At the r2SCAN+U level, the neutral Vac(V) defect in AlBO₅V₂ [Pbam, orthorhombic] (V-rich conditions) shows a formation energy of 1.17 eV.

According to r2SCAN, a (110)-oriented surface of Ca₆O₂PbSi [Fm3̄m, cubic] (remark: on (110), N next to Ca, H to Ca and O) has a ΔE‡_diss(NH₃*, r²SCAN) of 0.37 eV and a r2SCAN transition-state energy for NH₃ dissociation of -0.41 eV.

At the r2SCAN level, MgO₃S₂ [Pnma, orthorhombic] shows an incompressibility of 52 GPa.

At the r2SCAN level, the neutral V(N) defect in HfLi₂MgN₄Zr [P3m1, trigonal] (N-rich conditions) shows a formation energy of 1.97 eV.

According to HSE06, Bi₃IO₄ [P2/c, monoclinic] has a calculated band gap of 3.26 eV.

At the HSE06 level, GeO₅Tm₂ [Pnma, orthorhombic] (remark: 4f levels left out) shows a calculated band gap of 5.47 eV.

At the r2SCAN+rVV10 level, LaBi3S6 [P21/m] shows a shear elastic modulus of 20 GPa and a Young modulus of 53 GPa.

At the r2SCAN+rVV10 level, KLa₃Te₄ [P6₃/mmc, hexagonal] shows an incompressibility of 39 GPa.

According to r2SCAN, a (112)-oriented surface of As₂BeGaLi [P4̄m2, tetragonal] has a surface energy σ of 0.56 J m-2.

According to r2SCAN, Co₈Ge [Pmmn, orthorhombic] has a maximum on-site magnetic moment of 1.96 Bohr magnetons, a magnetization of 1.65 T, a magnitude of the spin polarization at the Fermi level of 59 % and a lowest energy among non-FM spin configurations, referenced to FM of 23 meV per magnetic atom.

According to r2SCAN+rVV10, O₁₁Tc₂Ti₂ [R3̄m, rhombohedral] has a theoretical density of 3.49 g/cm^3, an energy relative to the most stable decomposition products of -2 meV/atom and a cohesive energy (E_coh) of 5.82 eV per atom.

According to r2SCAN, lutetium oxyhydroxide (LuO(OH)) [I4/m, tetragonal] has an atomic volume of 14.1 Å3/atom.

According to r2SCAN, BCo₁₄Y₂ [P4₂/mnm, tetragonal] has a maximum on-site magnetic moment of 1.99 Bohr magnetons, a magnetization of 1.19 T, a magnitude of the spin polarization at the Fermi level of 58 % and a lowest energy among non-FM spin configurations, referenced to FM of 35 meV per magnetic atom. As measured, it has an ordered moment of 1.5 μB (for Co, site 4c, neutron diffraction) and a saturation magnetisation of 1 T (293 K).

At the r2SCAN level, Hg₂Y [P6/mmm, hexagonal] (face: (0 0 1)) shows a mean specific surface energy of the Wulff polyhedron of 0.91 J m-2, a fraction of the Wulff shape covered by the predominant {hkl} family of 56 %, a degree of flatness of the equilibrium particle shape of 1.23, an equilibrium crystal shape (ECS) elongation of 1, a sphericity (Wulff construction) of 0.96 and an E_f of a 5 nm nanoparticle of -0.325 eV per atom.

According to r2SCAN, ZnAlON [R32] has a shear elastic modulus of 56 GPa and a Young modulus of 149 GPa.

According to r2SCAN, AgFHPS [P2₁/c, monoclinic] has an atomic volume of 17.3 Å3/atom.

At the HSE06 level, B₆CuSi [Cmce, orthorhombic] shows a calculated band gap of 1.53 eV.

According to r2SCAN, the (210) surface of Ni2ZnAl [Fm-3m] (no spin) has a work function Φ of 4.42 eV.

According to r2SCAN, a (170)-oriented surface of Ge₆NiSc₂ [Cmmm, orthorhombic] (non-spin-polarized) has a surface energy σ of 1.17 J m-2.

According to r2SCAN, a (112)-oriented surface of D022 Ga₃Nb has an E_ads(H) from r2SCAN of -0.30 eV.

According to r2SCAN, AlCoO₃ [R3̄, rhombohedral] has a calculated band gap of 2.15 eV.

At the r2SCAN level, TiVN [I-4m2] shows a net magnetization of 0.08 μB/atom.

According to r2SCAN+rVV10, As₄BeCdSi₂ [I4̄, tetragonal] has a theoretical density of 4.68 g/cm^3, an energy relative to the most stable decomposition products of 42 meV/atom and a cohesive energy (E_coh) of 3.59 eV per atom.

According to r2SCAN+rVV10, for its lowest face, Al₂CsLiZn₁₂ [Amm2, orthorhombic] has a specific surface energy of 0.31 J m-2 and a work function of 1.83 eV.